Compound  Space group  Method  Remark  B/G  Longitudinal sound velocity [km s⁻¹]  Shear wave velocity [km s⁻¹]  Debye velocity [km s⁻¹]  Debye temperature θD [K]  κL,min [W/m·K]
CePtAl2  Cmcm  r2SCAN  metallic, and in good metals electrons carry most of the heat  1.84  4.30  2.41  2.68  291  0.67
AgPd₃La₂Si₄  P4̄m2, #115  r2SCAN  metallic, and in good metals electrons carry most of the heat  2.14  5.23  2.81  3.13  352  0.86
ZnAgPdLa  R3m, #160  r2SCAN  metallic, and in good metals electrons carry most of the heat  2.93  3.73  1.81  2.03  217  0.53
C₁₁H₁₅BF₂  P1̄, #2  r2SCAN+rVV10  -  2.29  3.82  2.01  2.24  332  1.1
CuHfAs₂  P4/nmm, #129  r2SCAN  metallic, and in good metals electrons carry most of the heat  2.50  4.39  2.24  2.51  293  0.76
CaY2Ag2Al7  R-3m  r2SCAN  metallic, and in good metals electrons carry most of the heat  1.45  6.06  3.64  4.02  444  1.0
Ta₄CuTe₄Se₄  F4̄3m, #216  r2SCAN  metallic, and in good metals electrons carry most of the heat  3.72  3.29  1.46  1.65  169  0.41
Zr₄CuSe₈  F4̄3m, #216  r2SCAN  metallic, and in good metals electrons carry most of the heat  2.21  4.08  2.17  2.42  247  0.55
CrNi9In2  P4/mmm  r2SCAN  metallic, and in good metals electrons carry most of the heat  2.21  5.56  2.95  3.30  429  1.2
AlGaRh₂Fe₂Ti₂  P4̄m2, #115  r2SCAN  -  1.67  6.88  3.97  4.41  559  1.5
GaBa₅  P4/mmm, #123  r2SCAN  metallic, and in good metals electrons carry most of the heat  1.54  2.40  1.42  1.57  123  0.20
SrSb2O6  P63/mcm  r2SCAN  -  2.26  5.50  2.90  3.24  395  1.1
Sc₄GeAsSe₂  P2/m, #10  r2SCAN  metallic, and in good metals electrons carry most of the heat  1.48  5.76  3.44  3.80  413  0.93
Fe₂C₂N₃H₃F₅  C2/c, #15  r2SCAN  -  2.29  5.79  3.04  3.40  459  1.4
BiSn₃Sc₂  I4₁/amd, #141  r2SCAN  metallic, and in good metals electrons carry most of the heat  2.12  3.83  2.06  2.30  235  0.52
Al₁₁CrLa  C2/m, #12  r2SCAN  metallic, and in good metals electrons carry most of the heat  1.74  6.41  3.66  4.07  468  1.1